First-principles data

According to r²SCAN+rVV10, Li3BiO4 [I-43m] (remark: doubtful: the cell isn't fully relaxed) has an atomic volume of 10.1 Å³ per atom.